Computed values

Within PBE, Ta5NbN6 in Imm2 (+1.6% biaxial strain in the (001) plane) is found to have a density of states within about 0.4 eV of the Fermi energy of 0.127 states/eV per atom, an energy relative to the unstrained structure of 10.87 meV per atom and a direction-averaged in-plane stress σip (positive for tension) of 9.278 GPa.
PtZrTaNbS8 in P2/m was studied in LDA, where its density of states within about 0.4 eV of the Fermi energy equals 0.427 states/eV per atom.
Within PBE, Co4Fe2InGe in P4/nmm (remark: doubtful: the average over energy may be far from the value at the Fermi level itself, and can even change the other way) is found to have a density of states within about 0.4 eV of the Fermi energy of 0.587 states/eV per atom and a spin polarization near the Fermi level of -31.08 %.
Within PBEsol, Pt7NiGe4Si4 in Pm is found to have a density of states within about 0.4 eV of the Fermi energy of 0.289 states/eV per atom.